{"compound": "Ge3Si3N8", "space_group": "R3, no. 146", "method": "PBE+D3", "electron band mass [mₑ]": 0.36}